{"compound": "the gas-phase dissociative electron attachment e⁻ + MoOCl(OtBu) → MoCl(OtBu)⁻ + O", "method": "r2SCAN-D4//ωB97X-D3(BJ)", "remark": "not checked against measurements", "0 K thermochemical limit for the reaction [eV]": 5.42}
{"compound": "HZO", "space_group": "Pc, #7", "system": "Ge dopant on a Hf site (Ge_{Hf}), polar orthorhombic phase, Hf and Zr in alternate (001) planes, charge +1, spin 1/2, about C1 symmetry, nucleus: O with 1 Ge at 1.98 Å, 1 Hf at 2.09 Å and 1 Zr at 2.24 Å, 2.32 Å from the atom with the most spin", "method": "DFT-HSE06", "¹⁷O principal hyperfine coupling constant (smallest in magnitude) [MHz]": -0.75, "principal component of A(¹⁷O) with the second-largest magnitude [MHz]": -1.47, "¹⁷O principal hyperfine coupling constant (largest in magnitude) [MHz]": -130, "core contribution to the ¹⁷O Fermi contact term [MHz]": 36.5}
{"compound": "the reaction Mo(CH2CHCH2)Cp(CO)2* → Mo(cyclo[CCHCHCHCH])(CH2CHCH2)(CO)2* + H* on Mo(110) precovered with 11.4 H per nm²", "system": "1.75 nm² cell", "method": "harmonic transition-state theory on r2SCAN+rVV10//rev-vdW-DF2", "remark": "the same calculation in rev-vdW-DF2 missed its lab check on clean surfaces' barriers; may be too fast, as any rise to the separated fragments isn't counted", "log10(reaction probability per collision from the gas) at 300 °C, site blocking by the layer ignored": 0.0}
{"compound": "amorphous InGaZnO4 of low density (5.24 g/cm³)", "system": "O atom (bonded to 2 Ga and 1 Zn; 2.86 Å from the defect) at an O vacancy holding two H (charge 0; as two H on metals; the missing O was bonded to 2 In and 1 Ga; nearest metals Ga at 1.8 Å, In at 2.3 Å, In at 2.4 Å, Ga at 3.2 Å and Ga at 3.4 Å)", "method": "DFT-r2SCAN", "remark": "such values missed their lab check; a learned potential made the glass", "¹⁷O NMR quadrupolar coupling parameter C_Q [MHz]": 5.32, "quadrupolar asymmetry": 0.61}
{"compound": "lanthanum interstitial in amorphous Ti37Al27C36", "system": "relaxed from the largest voids, mean over sites", "method": "DFT-r2SCAN", "remark": "a learned potential made the glass", "magnetic moment of La at the saddle point of the lowest-barrier hop [Bohr magnetons]": 0.0, "nearest-neighbor distance of La at the saddle point of the lowest-barrier hop [Å]": 2.60}
{"compound": "thermal atomic layer deposition of Ru on Ru(0001) using RuCp2 and H2O", "system": "doses: 10 Pa for 2 s then 100 Pa for 10 s, with 5 s purges", "method": "a mean-field microkinetic model on optB88-vdW//rev-vdW-DF2 (worse than guessing on published processes)", "remark": "this model missed its lab check; the model has no sink for the precursor's carbon, so any that stays limits growth; self-limited growth, with solid RuO2 favoured", "net Ru growth per cycle at 400 °C [atoms/nm²]": 2.0}
{"compound": "aluminum phosphide", "space_group": "F-43m, #216", "system": "iron replacing aluminum at the intrinsic stacking fault on the (111) plane, charge 0", "method": "DFT-r2SCAN", "net atomic charge of Fe from Bader analysis, site nearest the fault plane [e]": 0.96, "nearest-neighbour distance of Fe at the site closest to the fault plane [Å]": 2.352, "Bader charge on Fe in the bulk-like region far from the fault [e]": 0.96, "d_NN(Fe) far from the fault [Å]": 2.353, "ΔV_rel at a site remote from the fault plane [Å³]": -1.2}
{"compound": "gaseous CH2FCF3", "system": "name: 1,1,1,2-tetrafluoroethane", "method": "B2GP-PLYP-D3(BJ)//ωB97X-D3(BJ)", "remark": "not checked against measurements; the ion is at best metastable", "EA_ad (anion greatly elongated) [eV]": -0.56, "vertical photodetachment energy of the anion (markedly stretched structure) [eV]": 2.67}
{"compound": "splitting of adsorbed O2 into 2 adsorbed oxygen atoms on the rhodium (111) surface carrying 1.9 cyclopentadienyl groups per square nanometer", "system": "1.57 nm² cell", "method": "rev-vdW-DF2", "remark": "this method missed its lab check on clean surfaces' barriers", "forward activation barrier from the adsorbed reactant [eV]": 0.06, "E_a,rev (from separately adsorbed products) [eV]": 2.61}
{"compound": "hafnium oxide (001) surface", "space_group": "P2_1/c, #14", "system": "baddeleyite structure, axes a < b < c, β = 100°, 15.6 Å slab, cut between atomic planes 0.21 Å apart, with O outermost on both sides, reconstructed in a cell of 5.11 × 10.36 Å, on one of the slab's two faces, for the Hf atom 0.91 Å below the outermost atom", "method": "DFT-r2SCAN", "QTAIM atomic charge [e]": 2.58, "minimum Hf-O distance [Å]": 1.93}
{"compound": "aqueous species Ru(HO2)(OH)4(H2O)⁻", "system": "octahedral, triplet, ligand bound by 1 O, protonated at O; ligand, in any protonation state: peroxide", "method": "B3LYP-D4/C-PCM with no outer waters", "bond length r(O-H) at the H bearing the most positive charge [Å]": 0.973, "zero-point energy [kJ mol⁻¹]": 248.3, "co-ordination number of the ruthenium centre": 6}
{"compound": "ferromagnetic Co(0001) with one Co atom at a depth of 1.9 Å replaced by Ge", "method": "r2SCAN+rVV10 on rescaled rev-vdW-DF2 geometries", "remark": "the same calculation in rev-vdW-DF2 missed its lab check on pure metals", "Ge_Co defect formation energy (μ_Ge from solid Ge, μ_Co from ferromagnetic bulk Co) [eV]": 0.10, "ΔE_seg (this site minus the equivalent site at 4.0 Å depth) [eV]": 0.24}